DFT results

[GGA-PBEsol] Ga8AgMg2 (Cmmm, no. 65), Sn on the Ga site (Sn_Ga) (site 3 of 3), 1 in every 24 substituted: density of states within about 0.4 eV of the Fermi level = 0.361 states/eV per atom
[OFR2] FrCrN2 (Fd-3m): density of states within about 0.4 eV of the Fermi level = 0.417 states/eV per atom
[DFT-LDA] Ag2PtSr5 (P-1, no. 2), Pd on the Pt site (Pd_Pt), 1 in every 4 substituted: density of states within about 0.4 eV of the Fermi level = 0.573 states/eV per atom
[HSE03] Ti2CF2 (P-3m1, no. 164), neutral F self-interstitial (F_i), 35 atoms per supercell: density of states within about 0.4 eV of the Fermi level = 0.249 states/eV per atom
[DFT-LDA] SnTi3 (Pm-3m, no. 221), Be on the Sn site (Be_Sn), 1 in every 8 substituted: density of states within about 0.4 eV of the Fermi level = 1.343 states/eV per atom
[GGA-PBEsol] barium cobaltite (BaCoO3) (R-3m, no. 166), neutral O self-interstitial (O_i), 30 atoms per supercell: density of states within about 0.4 eV of the Fermi level = 0.554 states/eV per atom, spin polarisation near the Fermi level = -61.76 %, net spin moment of the cell = 6 μB, largest spin moment on one atom = 0.783 μB
[HSE] ZnFe4Ta (F-43m, no. 216), neutral Zn monovacancy (V_Zn), 24 atoms per supercell: density of states within about 0.4 eV of the Fermi level = 0.528 states/eV per atom, spin polarisation near the Fermi level = -40.78 %, net spin moment of the cell = 35.77 μB, largest spin moment on one atom = 2.825 μB
[HSE] Al4Cu2NiRu (Amm2, no. 38), Zn on the Al site (Zn_Al) (site 1 of 2), 1 in every 16 substituted: density of states within about 0.4 eV of the Fermi level = 0.216 states/eV per atom